First-principles data

## Mo3Si (Pm-3n), freestanding 0.43-nm-thick (100)-oriented thin film, 3-layer slab, Mo/Si-terminated on both sides
RPBE on rescaled r²SCAN geometries results
electronic density of states at the Fermi energy, N(EF): 0.816 states/(eV atom)

## Al3Sc (Pm-3m), hydrogen atoms inserted at random interstitial positions, 5.8 per 100 host lattice sites, initially placed at the site picked by a machine-learned interatomic potential
GGA-PBEsol results
remark: the interstitials may not be on their most stable site
electronic density of states at the Fermi energy, N(EF): 0.34 states/(eV atom)